DFT results

crystal & space group & case & theory & remark & result \\
\hline
alpha-Ga$_2$O$_3$ & - & C-for-O substitution, charge +4, C relaxed off the site, like an interstitial beside a vacancy, no free-carrier scattering, averaged over directions & HSE06 (partly with r2SCAN force constants) + T-matrix and Boltzmann transport & the same calculation in r2SCAN missed its lab check on dopants that give free carriers; the defect's scattering is probably a little low & κ$_{lat}$(300 K) at a defect concentration of 1×10¹⁷ cm⁻³ 14.7 W/m·K; κ$_{ph}$ (T = 300 K, n$_{def}$ = 1 × 10¹⁸ cm⁻³) 14.5 W/m·K; κ$_{lat}$(300 K) at a defect concentration of 1×10¹⁹ cm⁻³ 13.4 W/m·K; lattice thermal conductivity (LTC) with 1 × 10^20 defects/cm^3 at T = 300 K 8.99 W/m·K; lattice thermal conductivity at 300 K for a defect concentration of 1 × 10²¹ cm⁻³ 4.10 W/m·K \\
zinc-blende SiC & - & Fe interstitial, charge +2, no free-carrier scattering, 1e20 defects/cm³ & PBEsol (partly with r2SCAN force constants) + T-matrix and Boltzmann transport & the same calculation in r2SCAN missed its lab check on dopants that give free carriers; the defect's scattering is probably a little low; may not be converged in the phonon mesh & LTC at 300 K with the defect modelled as massless and altering only the interatomic force constants 327 W/m·K \\
GaAs & - & Mg-for-Ga substitution, charge -1, no free-carrier scattering, 1e20 defects/cm³ & r2SCAN + T-matrix and Boltzmann transport & this method missed its lab check on dopants that give free carriers & κ$_L$ (300 K, defect mass perturbation only) 37.0 W/m·K \\
wurtzite AlN & P63mc & Sc on Al's site, neutral, 1e20 defects/cm³, averaged over directions & PBEsol (partly with r2SCAN force constants) + T-matrix and Boltzmann transport & the same calculation in r2SCAN missed its lab check & lattice thermal conductivity at 300 K with a boundary scattering length of 20 nm 30.6 W/m·K; lattice thermal conductivity at 300 K with a boundary scattering length of 100 nm 68.1 W/m·K; lattice thermal conductivity at 300 K with a boundary scattering length of 1000 nm 120 W/m·K \\
BN & F-43m & Na on B's site, charge -2, no free-carrier scattering & PBEsol (partly with r2SCAN force constants) + T-matrix and Boltzmann transport & the same calculation in r2SCAN missed its lab check on dopants that give free carriers; the defect's scattering is probably a little low & κ$_{lat}$(300 K) at a defect concentration of 1×10¹⁷ cm⁻³ 865 W/m·K; κ$_{ph}$ (T = 300 K, n$_{def}$ = 1 × 10¹⁸ cm⁻³) 835 W/m·K; κ$_{lat}$(300 K) at a defect concentration of 1×10¹⁹ cm⁻³ 682 W/m·K; lattice thermal conductivity (LTC) with 1 × 10^20 defects/cm^3 at T = 300 K 356 W/m·K; lattice thermal conductivity at 300 K for a defect concentration of 1 × 10²¹ cm⁻³ 123 W/m·K \\
diamond (C) & - & vanadium at a substitutional site, charge -1, 2 unpaired electrons, no free-carrier scattering, 1e20 defects/cm³ & r2SCAN + T-matrix and Boltzmann transport & this method missed its lab check on dopants that give free carriers; leaves out scattering by the defect's spin or reorientation & κ$_L$ (300 K, defect mass perturbation only) 705 W/m·K; LTC at 300 K with the defect modelled solely by changes in interatomic force constants 694 W/m·K \\
rhombohedral GaInZnO$_4$ & R3m & Sb-for-Zn substitution, ordered model, charge +3, no free-carrier scattering, 1e20 defects/cm³, averaged over directions & PBEsol (partly with r2SCAN force constants) + T-matrix and Boltzmann transport & the same calculation in r2SCAN missed its lab check on dopants that give free carriers; the real, disordered material conducts heat much less well & κ$_L$ (300 K, defect mass perturbation only) 20.9 W/m·K \\
zinc-blende BP & F$\bar{4}$3m & Sb-for-B substitution, neutral, 1e20 defects/cm³ & r2SCAN + T-matrix and Boltzmann transport & this method missed its lab check; rough, as its electronic state depends on the k-points & lattice thermal conductivity at 300 K with a boundary scattering length of 20 nm 25.8 W/m·K; lattice thermal conductivity at 300 K with a boundary scattering length of 100 nm 54.9 W/m·K; lattice thermal conductivity at 300 K with a boundary scattering length of 1000 nm 85.5 W/m·K \\
monoclinic ZrO$_2$ & P2$_1$/c & Al-for-Zr substitution, charge -1, no free-carrier scattering, 1e20 defects/cm³, averaged over directions & HSE06 (partly with r2SCAN force constants) + T-matrix and Boltzmann transport & the same calculation in r2SCAN missed its lab check on dopants that give free carriers; the defect's scattering is probably a little low; the host's anharmonic force constants fit less well than usual & LTC at 300 K with the defect modelled solely by changes in interatomic force constants 9.16 W/m·K \\
cubic BAs & F-43m & W on B's site, charge -1, W relaxed off the site, like an interstitial beside a vacancy, no free-carrier scattering & HSE06 (partly with r2SCAN force constants) + T-matrix and Boltzmann transport & the same calculation in r2SCAN missed its lab check on dopants that give free carriers; rough, as it's largely extrapolated to long waves; rough, as its electronic state depends on the k-points; rough, as it relaxed to another structure than r2SCAN's; that move may be an artifact of one k-point & lattice thermal conductivity at 300 K for a defect concentration of 1 × 10²¹ cm⁻³ 24.6 W/m·K \\
GaN & - & As-for-N substitution, charge +1, 1 unpaired electron, no free-carrier scattering, averaged over directions & HSE06 (partly with r2SCAN force constants) + T-matrix and Boltzmann transport & the same calculation in r2SCAN missed its lab check on dopants that give free carriers; the defect's scattering is probably a little low; leaves out scattering by the defect's spin or reorientation; rough, as it's largely extrapolated to long waves; rough, as its electronic state depends on the k-points & lattice thermal conductivity at 300 K for a defect concentration of 1 × 10²¹ cm⁻³ 23.2 W/m·K \\
diamond cubic Si & Fd-3m & Zn on Si's site, charge -2, no free-carrier scattering, 1e20 defects/cm³ & PBEsol (partly with r2SCAN force constants) + T-matrix and Boltzmann transport & the same calculation in r2SCAN missed its lab check on dopants that give free carriers & lattice thermal conductivity at 300 K with a boundary scattering length of 20 nm 11.6 W/m·K; lattice thermal conductivity at 300 K with a boundary scattering length of 100 nm 21.7 W/m·K; lattice thermal conductivity at 300 K with a boundary scattering length of 1000 nm 36.3 W/m·K \\
monoclinic HfO$_2$ & - & Si-for-Hf substitution, charge -2, no free-carrier scattering, 1e20 defects/cm³, averaged over directions & r2SCAN + T-matrix and Boltzmann transport & this method missed its lab check on dopants that give free carriers; the host's anharmonic force constants fit less well than usual & κ$_L$ (300 K, defect mass perturbation only) 12.2 W/m·K \\
β-Si$_3$N$_4$ & - & As-for-N substitution, 6h N site, charge +2, As relaxed off the site, like an interstitial beside a vacancy, no free-carrier scattering, 1e20 defects/cm³ & r2SCAN + T-matrix and Boltzmann transport & this method missed its lab check on dopants that give free carriers; the defect's scattering is probably a little low; this method makes the pure crystal's conductivity far too high & phonon thermal conductivity normal to the c-axis at 300 K 45.9 W/m·K; phonon thermal conductivity parallel to the c-axis at T = 300 K 74.0 W/m·K \\
MgO & - & P-for-O substitution, charge -1, no free-carrier scattering, 1e20 defects/cm³ & HSE06 (partly with r2SCAN force constants) + T-matrix and Boltzmann transport & the same calculation in r2SCAN missed its lab check on dopants that give free carriers & κ$_L$ (300 K, defect mass perturbation only) 52.5 W/m·K \\
GaP & - & Si interstitial, charge +2, no free-carrier scattering & PBEsol (partly with r2SCAN force constants) + T-matrix and Boltzmann transport & the same calculation in r2SCAN missed its lab check on dopants that give free carriers; the defect's scattering is probably a little low; from a small supercell, whose images affect the defect strongly & κ$_{lat}$(300 K) at a defect concentration of 1×10¹⁷ cm⁻³ 96.8 W/m·K; κ$_{ph}$ (T = 300 K, n$_{def}$ = 1 × 10¹⁸ cm⁻³) 95.2 W/m·K; κ$_{lat}$(300 K) at a defect concentration of 1×10¹⁹ cm⁻³ 83.5 W/m·K; lattice thermal conductivity (LTC) with 1 × 10^20 defects/cm^3 at T = 300 K 49.1 W/m·K; lattice thermal conductivity at 300 K for a defect concentration of 1 × 10²¹ cm⁻³ 22.3 W/m·K \\